First-principles data

Crystal; Space group; Case; Functional; Result
tetragonal V8Mo; #139; -; GGA-PBEsol; "density of states within about 0.2 eV of the Fermi energy 1.478 states/eV per atom; VRH shear modulus G 45.11 GPa; VRH-averaged elastic modulus E 126.1 GPa; elastic stiffness constant C11 318.1 GPa; elastic stiffness constant C12 152.8 GPa; elastic stiffness constant C13 145.1 GPa"
tetragonal Sc4CNO2; #139; -; GGA-PBEsol; "density of states within about 0.2 eV of the Fermi energy 0.185 states/eV per atom; VRH shear modulus G 150.8 GPa; VRH-averaged elastic modulus E 360.0 GPa; elastic stiffness constant C11 401.4 GPa; elastic stiffness constant C12 91.02 GPa; elastic stiffness constant C13 85.28 GPa"
Zr2IrZn; P21/m; -; r²SCAN; density of states within about 0.2 eV of the Fermi energy 0.468 states/eV per atom
trigonal Ag2Cu7; #162; (11-20) face, 9.1 Å thick; r2SCAN+D3(BJ)-ATM; density of states within about 0.2 eV of the Fermi energy 0.306 states/eV per atom